formula  space group  system  functional  remark  result
Σ43 (335)[1-10] symmetric tilt grain boundary in fcc Cu  -  0 K tensile test normal to the GB at fixed cross section, bicrystal model with 44 sites, 2.5 Å smallest width and 12 Å GB spacing, plane waves up to 450 eV, elongation relative to the clean bicrystal, tension positive  r²SCAN  the cell's two boundaries interact  normal stress under 0% tensile strain -0.1 GPa; normal stress under 3% tensile strain 5.3 GPa; normal stress under 6% tensile strain 9.1 GPa; normal stress under 9% tensile strain 12.3 GPa; normal stress under 12% tensile strain 15.1 GPa; normal stress under 15% tensile strain 17.4 GPa
AlN  P63mc  cleavage along a (10-10) plane doped with Bi at N sites, wurtzite phase, Bi areal density 1.62 nm⁻² (1 per 4 in-plane primitive cells), neutral supercell, cleavage plane between atomic layers separated by 1.79 Å, mixed Al/N termination on each side, Bi on the relaxed cleavage surface  r²SCAN  may depend on the slab's thickness; may be a surface state  vacuum-referenced binding energy of the highest occupied state of the Bi-bearing face 4.51 eV